{"compound": "InAlN2", "space_group": "P3m1", "system": "-3% uniaxial strain along [0001]", "method": "PBE+D3(BJ)", "mean electron mass [m_e]": 0.15}
{"compound": "YGaAlN3", "space_group": "C2/m", "system": "on the lattice of YScAlN3", "method": "DFT-PBEsol", "remark": "doubtful", "mean electron mass [m_e]": 0.45}